formula	case	method	remark	result
the aqueous cleavage of the Ge-O bond of Ge(OGeH3)(OH)2-OGeH3 (a cluster model of GeO2) by acid hydrolysis with H3O⁺	3 further explicit waters, etchant at 1 mol/L, associative path	PBE0-D3(BJ)/SMD//B3LYP-D4	this method missed its lab check; in ωB97M-V/SMD it lies below a neighboring minimum, so is no barrier from that side; probably too high, as the hydronium must stay beside the bond	G_rel of the 2nd TS (H transfer, 25 °C, reference: reactants at infinite separation) 43.3 kJ mol⁻¹
aqueous cleavage of the Si-Si bond of SiH-Si at a corner of a ten-atom cage cut from silicon and capped with H, as on a (111) face (a cluster model of silicon) by water (helped by H3PO4)	plus 3 explicit H2O, etchant conc. 1 M, proceeding associatively	ωB97M-V/C-PCM//B3LYP-D4	this method missed its lab check; in ωB97M-V/SMD it lies below a neighboring minimum, so is no barrier from that side	ΔG(TS2, Si–Si cleavage) vs. separated reactants at 25 °C 150.1 kJ mol⁻¹; Gibbs free energy of TS3 (2 H transfers) relative to the separated reactants at 25 °C 141.3 kJ mol⁻¹
oxidation of the Ga–Sb bond in the GaSb cluster model Ga(OH)2(H2O)-SbH2 by Br2 in aqueous solution	1 M etchant, +3 explicit H2O, multi-step oxidation	ωB97M-V/SMD//B3LYP-D4	this method missed its lab check; no saddle was found, so a constrained structure stands in for it; includes the metal's uptake of water; the metal may hold too few waters	Gibbs free energy change ΔG on going from the separated reactants to the second TS (Sb–Br bond formation) at 25 °C -165.6 kJ mol⁻¹
the aqueous cleavage of the Si-O bond of Si(OSiH3)2(OH)-OH (a cluster model of SiO2) by water	3 further explicit waters, in pure water, associative path	LC-ωPBE-D3(BJ)/SMD//B3LYP-D4	this method missed its lab check; in ωB97M-V/SMD it lies below a neighboring minimum, so is no barrier from that side	ΔG(TS2, 2 H transfers) vs. separated reactants at 25 °C 84.2 kJ mol⁻¹; Gibbs free energy change at 25 °C from the isolated reactants to the third transition state (transfer of hydrogen) 75.2 kJ mol⁻¹; free energy of the Si–O bond-breaking transition state TS4 relative to the isolated reactants at 25 °C 52.8 kJ mol⁻¹
aqueous cleavage of the Si-Ge bond of Si(OH)-Ge at a corner of a ten-atom cage cut from silicon and capped with H, as on a (111) face, with Si elsewhere (a cluster model of SiGe) by F⁻	plus 3 explicit H2O, etchant conc. 1 M, proceeding associatively	LC-ωPBE-D3(BJ)/SMD//B3LYP-D4	this method missed its lab check; no saddle was found, so a constrained structure stands in for it	ΔG of TS2 vs. separated reactants (Si–Ge cleavage, 25 °C) 69.3 kJ mol⁻¹
water-induced splitting of the Si–N linkage of SiF3-NHSi(OH)3 (a molecular model of silicon nitride) in aqueous media	extra explicit H2O: 3, medium: pure water, mechanism: associative	ωB97M-V/SMD//B3LYP-D4	this method missed its lab check; in ωB97M-V/SMD it lies below a neighboring minimum, so is no barrier from that side	G_rel of the 2nd TS (H transfer, 25 °C, reference: reactants at infinite separation) 4.3 kJ mol⁻¹
F⁻ attack on a SiF3-OSiH3 cluster representing SiO2 with Si–O bond rupture in aqueous medium	1 M etchant, no further explicit water, associative path	ωB97M-V/C-PCM//B3LYP-D4	this method missed its lab check; no saddle was found, so a constrained structure stands in for it; with so few waters the separated reactants lie too high, so the etchant seems too reactive	ΔG of TS2 vs. separated reactants (Si–O cleavage, 25 °C) 51.2 kJ mol⁻¹
Si–H bond of the cluster SiH(NH2)2–H (hydrogen-rich nitride/polysilazane model) oxidized by aqueous H2O2	1 M etchant, +3 explicit H2O, multi-step oxidation	LC-ωPBE-D3(BJ)/SMD//B3LYP-D4	this method missed its lab check; in ωB97M-V/SMD it lies below a neighboring minimum, so is no barrier from that side	ΔG(TS2, 2 H transfers) vs. separated reactants at 25 °C 39.8 kJ mol⁻¹
the aqueous cleavage of the Ge-O bond of Ge(OGeH3)2(OH)-OGeH3 (a cluster model of GeO2) by acid hydrolysis with H3O⁺	3 further explicit waters, etchant at 1 mol/L, associative path	LC-ωPBE-D3(BJ)/SMD//B3LYP-D4	this method missed its lab check; in ωB97M-V/SMD it lies below a neighboring minimum, so is no barrier from that side; probably too high, as the hydronium must stay beside the bond	G_rel of the 2nd TS (H transfer, 25 °C, reference: reactants at infinite separation) 49.7 kJ mol⁻¹
reaction of H3PO4 with the tin silicate model compound SnF3-OSi(OH)3 to break the Sn–O bond under aqueous conditions	with 3 extra explicit water molecules and 1 M etchant, route where the new group first attaches to the metal	ωB97M-V/C-PCM//B3LYP-D4	this method missed its lab check; in ωB97M-V/SMD it lies below a neighboring minimum, so is no barrier from that side; includes the metal's uptake of water; the metal may hold too few waters; forms with a further bridge, which can be much lower, were left out	G_rel of the 2nd TS (H transfer, 25 °C, reference: reactants at infinite separation) -132.7 kJ mol⁻¹
the aqueous cleavage of the Si-Si bond of SiH2-Si on an edge of a ten-atom cage cut from silicon and capped with H, as on a (100) face (a cluster model of silicon) by HF	3 further explicit waters, etchant at 1 mol/L, associative path	ωB97M-V/C-PCM//B3LYP-D4	this method missed its lab check; no saddle was found, so a constrained structure stands in for it	ΔG(TS2, Si–Si cleavage) vs. separated reactants at 25 °C 116.4 kJ mol⁻¹
aqueous Ge(OH)3-OGe(OH)3 + H3PO4 reaction (Ge–O cleavage, GeO2 cluster model)	1 additional explicit water molecule(s), etchant 1 mol/L, associative pathway	ωB97M-V/SMD//B3LYP-D4	this method missed its lab check; in ωB97M-V/SMD it lies below a neighboring minimum, so is no barrier from that side	G_rel of the 2nd TS (H transfer, 25 °C, reference: reactants at infinite separation) 11.6 kJ mol⁻¹; free energy of the Ge–O bond-breaking transition state TS4 relative to the isolated reactants at 25 °C 22.0 kJ mol⁻¹
aqueous cleavage of the Ge-Ge bond of Ge(OH)-Ge at a corner of a ten-atom cage cut from germanium and capped with H, as on a (111) face (a cluster model of germanium) by HF	plus 3 explicit H2O, etchant conc. 1 M, proceeding associatively	ωB97M-V/C-PCM//B3LYP-D4	this method missed its lab check; no saddle was found, so a constrained structure stands in for it	ΔG(TS2, Ge–Ge cleavage) vs. separated reactants at 25 °C 138.2 kJ mol⁻¹
two-HF cleavage of the B-O bond of the BSG cluster B(OH)F-OSi(OH)3, aqueous phase	with 3 extra water molecules treated explicitly, 1 mol L⁻¹ preassembled etchant, via an associative pathway	r²SCAN-D4/SMD//B3LYP-D4	this method missed its lab check; no saddle was found, so a constrained structure stands in for it	ΔG(separated reactants → TS2) for B–O bond cleavage with 3 transfers of H at 25 °C 26.7 kJ mol⁻¹
combined attack of HF and H3O⁺ on an YCl2(H2O)-OY(OH)2(H2O) cluster representing Y2O3 with Y–O bond rupture in aqueous medium	extra explicit H2O: 3, etchant: 1 mol/L, preassociated, pathway: metal binds incoming ligand first	ωB97M-V/SMD//B3LYP-D4	this method missed its lab check; includes the metal's uptake of water; the metal may hold too few waters; forms with a further bridge, which can be much lower, were left out	ΔG of TS2 vs. separated reactants (Y–O cleavage, 25 °C) -197.1 kJ mol⁻¹; ΔG of the product complex vs. separated reactants (25 °C) -219.2 kJ mol⁻¹
aqueous Si-O scission with HF2⁻ as the etching species (Si(OH)3-OSi(OSiH3)3 cluster for SiO2)	plus 3 explicit H2O, etchant conc. 1 M, proceeding associatively	ωB97M-V/SMD//B3LYP-D4	this method missed its lab check; in ωB97M-V/SMD it lies below a neighboring minimum, so is no barrier from that side	G_rel of the 2nd TS (H transfer, 25 °C, reference: reactants at infinite separation) 23.4 kJ mol⁻¹
the aqueous cleavage of the B-O bond of B(OH)2-OSi(OH)3 (a cluster model of borosilicate glass) by H3PO4 with H3O⁺	3 further explicit waters, etchant at 1 mol/L, its parts already together, associative path	r²SCAN-D4/SMD//B3LYP-D4	this method missed its lab check; in ωB97M-V/SMD it lies below a neighboring minimum, so is no barrier from that side	G_rel of the 2nd TS (H transfer, 25 °C, reference: reactants at infinite separation) 49.8 kJ mol⁻¹; Gibbs free energy change from the isolated reactants to transition state 3 (boron–oxygen bond scission) at 25 °C 56.5 kJ mol⁻¹
aqueous Si(OH)F2-OSiH3 + H3PO4 reaction (Si–O cleavage, SiO2 cluster model)	plus 4 explicit H2O, etchant conc. 1 M, proceeding associatively	PBE0-D3(BJ)/SMD//B3LYP-D4	this method missed its lab check; in ωB97M-V/SMD it lies below a neighboring minimum, so is no barrier from that side	G_rel of the 2nd TS (H transfer, 25 °C, reference: reactants at infinite separation) 34.8 kJ mol⁻¹
aqueous-phase hydrolysis of the Si-Ge linkage by H3O⁺ in the SiH2(OH)-GeH3 cluster representing SiGe	3 extra explicit H2O, [etchant] = 1 M, direct route, no adduct	PBE0-D3(BJ)/SMD//B3LYP-D4	this method missed its lab check; in ωB97M-V/SMD it lies below a neighboring minimum, so is no barrier from that side; probably too high, as the hydronium must stay beside the bond	ΔG(TS2, 2 H transfers) vs. separated reactants at 25 °C 101.3 kJ mol⁻¹
aqueous H2O2–F⁻ oxidation of the Si–Si bond of SiF3–SiH3 as a molecular model of silicon	extra explicit H2O: 3, etchant: 1 M and preassociated, oxidation: multistep	DLPNO-CCSD(T)/CBS//B3LYP-D4 plus ωB97M-V/SMD solvation	this method missed its lab check; in ωB97M-V/SMD it lies below a neighboring minimum, so is no barrier from that side	G_rel of TS2 (Si–O forming, 2 × H transfer, 25 °C, zero at isolated reactants) 32.9 kJ mol⁻¹
aqueous cleavage of the Ti-N bond of Ti(NH2)3-NHTi(NH2)3 (a cluster model of a nitrogen-rich nitride of Ti) by HF2⁻	with 3 extra explicit water molecules and 1 M etchant, route where the new group first attaches to the metal	LC-ωPBE-D3(BJ)/SMD//B3LYP-D4	this method missed its lab check; no saddle was found, so a constrained structure stands in for it; includes the metal's uptake of water; the metal may hold too few waters; forms with a further bridge, which can be much lower, were left out	ΔG of TS2 vs. separated reactants (Ti–N cleavage, 25 °C) -357.4 kJ mol⁻¹
the aqueous oxidation of the Si-P bond of SiH2(OH)-PH2 (a cluster model of phosphorus-doped silicon) by H2SO5	3 further explicit waters, etchant at 1 mol/L, its parts already together, multistep oxidation	r²SCAN-D4/SMD//B3LYP-D4	this method missed its lab check; in ωB97M-V/SMD it lies below a neighboring minimum, so is no barrier from that side	ΔG(TS2, 2 H transfers) vs. separated reactants at 25 °C -326.3 kJ mol⁻¹; free energy of the Si–P bond-breaking transition state TS4 relative to the isolated reactants at 25 °C -329.3 kJ mol⁻¹
combined attack of HF and H3O⁺ on a Si(OSiH3)2F-OSiH3 cluster representing SiO2 with Si–O bond rupture in aqueous medium	with 3 extra water molecules treated explicitly, 1 mol L⁻¹ preassembled etchant, via an associative pathway	ωB97M-V/C-PCM//B3LYP-D4	this method missed its lab check; in ωB97M-V/SMD it lies below a neighboring minimum, so is no barrier from that side	G_rel of the 2nd TS (H transfer, 25 °C, reference: reactants at infinite separation) 71.2 kJ mol⁻¹
aqueous cleavage of the Si-O bond of Si(OH)F2-OH by F⁻ with NH4⁺	with 3 extra water molecules treated explicitly, 1 mol L⁻¹ preassembled etchant, via an associative pathway	ωB97M-V/C-PCM//B3LYP-D4	this method missed its lab check; in ωB97M-V/SMD it lies below a neighboring minimum, so is no barrier from that side	ΔG(TS2, 2 H transfers) vs. separated reactants at 25 °C 26.4 kJ mol⁻¹
aqueous cleavage of the Si-O bond of Si(OH)2-O in the ring Si(OH)2O(SiH2O)4 (a cluster model of SiO2) by HF2⁻	plus 3 explicit H2O, etchant conc. 1 M, proceeding associatively	r²SCAN-D4/SMD//B3LYP-D4	this method missed its lab check; no saddle was found, so a constrained structure stands in for it	G(TS2) − G(separated reactants) for Si–O bond breaking with H transfer at 25 °C 34.3 kJ mol⁻¹
Si-Si bond-breaking attack of HF2⁻(aq) on the SiH2(SiH3)-SiH3 cluster model of silicon	plus 6 explicit H2O, etchant conc. 1 M, proceeding associatively	LC-ωPBE-D3(BJ)/SMD//B3LYP-D4	this method missed its lab check; no saddle was found, so a constrained structure stands in for it	ΔG(TS2) vs. separated reactants (Si-Si breaks, H transfer, 25 °C) 123.0 kJ mol⁻¹; relative Gibbs energy of TS3 at 25 °C (Si-F bond formation and H transfer, separated reactants = 0) 128.3 kJ mol⁻¹
aqueous cleavage of the Sn-O bond of Sn(OH)3-OZn(OH)(H2O)2 (a cluster model of an oxide of In, Ga, Zn or Sn, such as IGZO or ITO) by H3PO4	with 3 extra explicit water molecules and 1 M etchant, route where the new group first attaches to the metal	PBE0-D3(BJ)/SMD//B3LYP-D4	this method missed its lab check; in ωB97M-V/SMD it lies below a neighboring minimum, so is no barrier from that side; includes the metal's uptake of water; the metal may hold too few waters; forms with a further bridge, which can be much lower, were left out	G_rel of the 2nd TS (H transfer, 25 °C, reference: reactants at infinite separation) -126.8 kJ mol⁻¹
combined attack of HF and H3O⁺ on a WO2(OH)-OWO2OH cluster representing WO3 with W–O bond rupture in aqueous medium	extra explicit H2O: 3, etchant: 1 mol/L, preassociated, pathway: metal binds incoming ligand first	LC-ωPBE-D3(BJ)/SMD//B3LYP-D4	this method missed its lab check; no saddle was found, so a constrained structure stands in for it; includes the metal's uptake of water; the metal may hold too few waters; forms with a further bridge, which can be much lower, were left out	ΔG of TS2 vs. separated reactants (W–O cleavage, 25 °C) -13.2 kJ mol⁻¹
aqueous Ge(SiH3)3-OH + HCl reaction (Ge–O cleavage, SiGe cluster model)	with 3 extra water molecules treated explicitly, 1 mol L⁻¹ preassembled etchant, via an associative pathway	ωB97M-V/SMD//B3LYP-D4	this method missed its lab check; no saddle was found, so a constrained structure stands in for it	ΔG of TS2 vs. separated reactants (Ge–O cleavage, 25 °C) -12.2 kJ mol⁻¹
the aqueous oxidation of the Zn-S bond of Zn(OH)(H2O)2-SH (a cluster model of ZnS) by Br2	3 further explicit waters, etchant at 1 mol/L, multistep oxidation	ωB97M-V/C-PCM//B3LYP-D4	this method missed its lab check; in ωB97M-V/SMD it lies below a neighboring minimum, so is no barrier from that side; includes the metal's uptake of water; the metal may hold too few waters	free energy of the second transition state (Br–Br bond breaking, 2 hydrogen transfers) with respect to the isolated reactants at 25 °C -36.6 kJ mol⁻¹
aqueous oxidation of the Si-H bond in Si(OH)3-H by H2O2 with NH3	extra explicit H2O: 3, etchant: 1 M and preassociated, oxidation: multistep	ωB97M-V/C-PCM//B3LYP-D4	this method missed its lab check; probably too high, as this functional overestimates saddles with a long O-O bond	Gibbs energy at 25 °C of the second activated complex (formation of H–O, scission of Si–H and O–O, transfer of hydrogen) taking the separated reactants as zero 86.6 kJ mol⁻¹
Si-Si bond-breaking attack of OH⁻(aq) on the Si(SiH3)3-SiH3 cluster model of silicon	plus 3 explicit H2O, etchant conc. 1 M, proceeding associatively	PBE0-D3(BJ)/SMD//B3LYP-D4	this method missed its lab check; no saddle was found, so a constrained structure stands in for it; in ωB97M-V/SMD it lies below a neighboring minimum, so is no barrier from that side	ΔG(TS2, Si–Si cleavage) vs. separated reactants at 25 °C 48.5 kJ mol⁻¹